The reaction Zr* + 4 F* + Hdmae(g) → ZrF3(dmae)(g) + HF(g) (dmae = 2-dimethylaminoethoxide) at the added Zr atom (originally bonded to 6 F) on β-ZrF4(100) with one added ZrF4 unit (1.54 nm² cell) was studied in r²SCAN+rVV10 (remark: this method missed its lab check on which materials etch), where its total reaction energy per atom removed equals 1.75 eV.
Rhenium replacing hafnium in m-hafnia (with the pure elements as reservoirs) was studied in hybrid DFT (HSE06) (remark: an unsure finite-size correction; a hybrid suits this metal reservoir poorly; not checked against measurements), where its E_f(q = -5, EF = E_VBM) equals 32.68 eV.
Si diffusion along the Σ11 (113)[1-10] symmetric tilt grain boundary in bcc Mo was studied in DFT (r2SCAN) (remark: this method missed its lab check), where its ΔE_seg (reference: most stable solute site in bulk Mo, negative = segregation favored) equals -1.39 eV.
Within ωB97M-V/SMD//B3LYP-D4 with 12 explicit outer waters, [TaO(H3SiO4)(OH)3(H2O)]⁻ = [TaO(H2SiO4)(OH)3(H2O)]²⁻ + H⁺ (aqueous) (ligand, in any protonation state: silicate) (remark: this method missed its lab check; the method's mean absolute error on like measurements is 1.6 log units) is found to have a negative base-10 logarithm of the acid dissociation constant at 25 °C of 9.5 and a standard reaction free energy ΔG° at 25 °C of 54.1 kJ mol⁻¹.
Cl transfer to the surface (WCl6* → WCl5* + Cl*) on the Si-terminated (112) slab of tetragonal WSi2 with a preadsorbed W layer of 18.5 atoms nm⁻² (1.24 nm² cell) was studied in optB88-vdW//rev-vdW-DF2 (remark: the same calculation in rev-vdW-DF2 missed its lab check on clean surfaces' barriers; an adsorbed state may be short-lived; it may split as it lands; the layer is metastable; only an estimate, as no saddle converged), where its intrinsic activation energy of the surface step, from the adsorbed reactant equals 0.02 eV and its transition-state energy relative to the separately adsorbed products equals 4.54 eV.
the gas-phase reaction Pt(CH3)(NH2)(CO)2 + NH3 → Pt(NH2)2(CO)2 + CH4 was studied in transition-state theory with Eckart tunneling on PBE0-D3(BJ)//ωB97X-D3(BJ) (remark: the same calculation in ωB97M-V missed its lab check on rates), where its log10 of the high-pressure-limit rate constant (cm³ molecule⁻¹ s⁻¹) at 100 °C equals -40.7, its log10 of the high-pressure-limit rate constant (cm³ molecule⁻¹ s⁻¹) at 200 °C equals -35.1, its log10 of the high-pressure-limit rate constant (cm³ molecule⁻¹ s⁻¹) at 300 °C equals -31.3 and its log10 of the high-pressure-limit rate constant (cm³ molecule⁻¹ s⁻¹) at 400 °C equals -28.6.
The band of the symmetric Si-O stretch of O bonded to Ga and Si (mixed with the bend of OH bonded to Ga and In; Ga-O stretch of O bonded to Ga and Si; one mode per cell) at the reacting site after the step O-H* + O-SiH3* → (O)2SiH2* + H2 (earlier: SiH3(NiPr2) binds at O-H and loses NiPr2 as HNiPr2) on InGaZnO4 (amorphous, surface OH: 6.9 nm⁻²) (1.2 nm² cell) was studied in r²SCAN+rVV10 (remark: such values missed their lab check in r2SCAN+rVV10; one small patch, and a learned potential made the glass; the product may have lower forms), where its harmonic vibrational frequency equals 954 1/cm and its harmonic frequency with H replaced by D equals 954 1/cm.
Within ωB97M-V//ωB97X-D3(BJ), the reactant complex of the gas-phase ligand exchange MoH2(EtCp)2 + Zn(C2H5)2 → MoH(C2H5)(EtCp)2 + ZnH(C2H5) (singlet) (remark: not checked against measurements) is found to have an enthalpy relative to the separated reactants at 298 K of -52.0 kJ mol⁻¹.
The etch step *Ru + *Cl → RuCl(g) (the Ru is an adatom, and takes Cl from the terrace) on (110) surface of RuAl with 1.0 terrace Cl per nm² (1.00 nm² cell) was studied in r²SCAN+rVV10 (remark: r2SCAN+rVV10's magnetism here may be an artefact), where its ΔZPE of the barrier equals -0.01 eV.
Within r²SCAN on HSE06 geometries, the aluminum–aluminum complex (Al_Si–Al_Si) in sinoite (disilicon dinitride oxide) (charge 0, spin 1, about C1 symmetry, nucleus: N with 2 Si at 1.76 to 1.77 Å and 1 Al at 1.89 Å, 2.91 Å from the atom with the most spin) (remark: in a test radical the isotropic part was over 25% off the all-electron value) is found to have an a_iso(¹⁴N) of 17.8 MHz and a ¹⁴N anisotropic hyperfine constant b (A∥ = a + 2b) of 14.9 MHz.
Within hybrid DFT (HSE06), the tin–boron complex (Sn_C–B_C) in C (carbon) (Fd-3m) (in its lowest form at each charge) (remark: the pair may not be bound) is found to have a minimum principal component of the elastic dipole tensor, charge state -1, Fermi level at the valence band maximum (positive for expansion) of 52.7 eV, an intermediate principal value of the force dipole tensor (elastic dipole, positive for dilation of the crystal) in the -1 charge state, EF at the valence band top of 52.7 eV and a highest principal component of the elastic dipole tensor, P_max (charge state -1, Fermi level at the valence band maximum, positive for expansion of the host) of 53.6 eV.
Platinum replacing hafnium in ordered Hf0.5Zr0.5O2 (Pc) (polar orthorhombic phase, Hf and Zr in alternate (001) planes, charge -4, atom: Pt with 3 O at 2.03 to 2.40 Å, 1 Hf at 2.61 Å and 2 Zr at 2.73 to 2.89 Å, part of the defect) was studied in DFT (r2SCAN), where its ground-state q_Bader(Pt) equals 0.03 e.
The etch step *Zr + *OH + HI(g) → *Zr-I + H2O(g) (HI turning OH into H2O) on hydroxylated (001) surface of monoclinic ZrO2, with bridging OH at 7.5 nm⁻² (1.07 nm² cell) was studied in transition-state theory on HSE06-D3(BJ)//r²SCAN+rVV10 (remark: not checked against measurements; a barrierless path may exist; the products lie above the transition state), where its log10 of the elementary-step rate constant in s⁻¹ from the adsorbed state at T = 25 °C equals 10.3, its log10 of the elementary-step rate constant in s⁻¹ from the adsorbed state at T = 250 °C equals 10.9 and its log10 of the elementary-step rate constant in s⁻¹ from the adsorbed state at T = 600 °C equals 11.2.
Within r²SCAN+rVV10, Al at the coincidence interface of Ru(0001) with two sheets of graphene (most stable site, one solute atom per 0.82 nm², matched at 13:16 surface cells, rotated by 13.9°, graphene strained by -1% and -1%) (remark: an idealized interface, with no sites tried inside the graphene) is found to have a closest Al-Ru separation at the solute atom of 2.59 Å, a closest Al-C separation at the solute atom of 3.04 Å, a Bader charge on the Al solute atom of 1.80 e and a Voronoi polyhedral volume of the Al solute atom of 14.9 Å³.
A neutral S atom on C's site in H-covered 3C-SiC(001)-2×1 (1.52 nm² cell) was studied in r²SCAN+rVV10 (remark: this method missed its lab check), where its segregation energy from the eighth atomic layer to the second atomic layer (negative if favourable) equals -0.20 eV, its segregation energy from the eighth atomic layer to the fourth atomic layer (between the dimer rows) (negative if favourable) equals 0.05 eV, its segregation energy from the eighth atomic layer to the fourth atomic layer (under a dimer row) (negative if favourable) equals 0.59 eV and its ΔE_seg from layer 8 to layer 6 (negative values favour segregation) equals 0.19 eV.
Mercury replacing magnesium in B1 magnesium oxide (net spin 1 μB at charge +1 and 0 μB at charge 0) was studied in DFT (r2SCAN), where its ΔQ (+1/0) equals 1.08 amu^½ Å and its largest atom displacement on changing charge state, +1/0 equals 0.10 Å.
Cadmium replacing silicon in RhSi (rhodium silicide) (Pnma) was studied in optB86b-vdW on r²SCAN geometries (remark: not checked against measurements), where its Cd impurity formation energy, referenced to bulk Cd and bulk Si equals 2.56 eV.
Interstitial S in TiSi2 (Fddd) (S takes a site of Si and pushes that atom out, under 1 bar each of H2S and H2, if no compound forms) was studied in DFT (r2SCAN) (remark: not checked against measurements; the lowest interstitial has a host atom off its site, which may take a high barrier to reach), where its log10 of the sulfur solubility (atoms per host atom) at 800 °C equals -13.3.
Within hybrid DFT (HSE06), H_i in a-In-W-O (In:W = 14:1) (156-atom sample no. 1, Fermi level at the conduction band minimum, against ½H2) (remark: a learned potential made the glass; the activation energy is too high, to judge by measurements on In-Ga-Zn oxides) is found to have a sum of the lowest formation energy and the long-range migration barrier, charge +1 of -0.10 eV.
Within optB88-vdW//rev-vdW-DF2, the reaction Ru(hfac)2(CO)2* → Ru(hfac)(CO)2* + hfac* on Ru(0001) precovered with 5.0 H per nm² (1.59 nm² cell, hfac: hexafluoroacetylacetonate) (remark: the same calculation in rev-vdW-DF2 missed its lab check on clean surfaces' barriers; the search may have missed a lower arrangement of the layer; DFT didn't follow the whole path) is found to have an intrinsic activation energy of the surface step, from the adsorbed reactant of 0.72 eV.
2L MoSi2N4 (parallel, AbBcBbA BcCaCcB) (at -2% biaxial strain, sites lettered from the bottom, anions in capitals) was studied in rev-vdW-DF2 (remark: not checked against measurements), where its energy of the valence band top measured from the vacuum level above equals -5.718 eV and its vacuum-aligned CBM (top-side vacuum reference) equals -3.596 eV.
Within LAK on r²SCAN geometries, an O atom (bonded to 1 In and 2 Ga; 3.12 Å from the defect) at an O vacancy with one H 4.1 Å away (charge +1; as H on metal; the missing O was bonded to 3 Ga; the metals nearest to the vacant site are Ga at 2.2 Å, Ga at 2.6 Å, Ga at 2.9 Å, Ga at 3.1 Å and Ga at 3.1 Å) in In-Ga-O in the amorphous phase (In:Ga at. ratio 1:5) (remark: such values missed their lab check; a learned potential made the glass) is found to have a ¹⁷O NMR quadrupolar coupling parameter C_Q of 5.48 MHz.
N on O's site near the interface of SiO2 on the polar faces of Al0.25Ga0.75N (2.1 Å into the amorphous SiO2 from interface 2, the N face, (000-1), of Al0.25Ga0.75N against SiO2, at a site bonded to 1 Ga + 1 Si) was studied in hybrid DFT (HSE06) (remark: one site in one model; this method missed its lab check), where its 14N isotropic hyperfine interaction at the main spin-bearing atom, charge state 0 equals 26.1 MHz.
substitutional Ga on the Si site near the interface of SiO2 on the polar faces of GaN (1.3 Å into the amorphous SiO2 from interface 2, the N face, (000-1), of GaN against SiO2, at a site bonded to 1 N + 3 O) was studied in DFT (r2SCAN) (remark: one site in one model; involves a charge at which the stack's own anions bond to each other; the same calculation in HSE06 missed its lab check), where its effective correlation energy U_eff at charge state 0 equals -0.55 eV.